Simulation summary

Task: estimate the ωB97X-D3(BJ) result for gaseous WCl5(py) (name: pentachloro(pyridine)tungsten).
Answer: max. bond angle Cl-W-N 180 °